## gamma-InSe (space group R3m), Bi_{Se}, at the 3a Wyckoff position with 3 In nearest neighbours, average distance 2.65 Å
DD-RSH-CAM results
remark: this charge state isn't settled
r_min(Bi–In), charge state q = 0: 2.83 Å
bismuth displacement from the lattice site in the 0 charge state: 0.41 Å